Calculated properties

## K3Ag2PdCl9 (P-3m1)
r²SCAN+rVV10 results
⟨q_Bader⟩(K): 0.90 e
⟨q_Bader⟩(Ag): 0.77 e
⟨q_Bader⟩(Pd): 0.89 e
⟨q_Bader⟩(Cl): -0.57 e